Computed values

| Formula | System | Method | Remark | ¹⁷O isotropic hyperfine coupling constant [MHz] | Anisotropic ¹⁷O hyperfine coupling constant b (A∥ = a + 2b) [MHz] |
|---|---|---|---|---|---|
| monoclinic HfO2 | vacancy–tungsten defect pair (V_O–W_Hf), charge -2, spin 1, on the O site with 3 Hf at a mean 2.08 Å, about C1 symmetry, nucleus: O with 2 Hf at 2.03 to 2.14 Å and 1 W at 2.06 Å, 2.06 Å from the atom with the most spin | r²SCAN on HSE06 geometries | the ground state is unsure; in a test radical the isotropic part was over 25% off the all-electron value | -6.78 | 2.96 |